Computed values

## gas-phase ligand exchange between B(CH3)3 and AlCl3 to form BCl(CH3)2 and Al(CH3)Cl2
r2SCAN-D4//ωB97X-D3(BJ) results
remark: not checked against measurements
ΔrH(298 K): 41.5 kJ mol⁻¹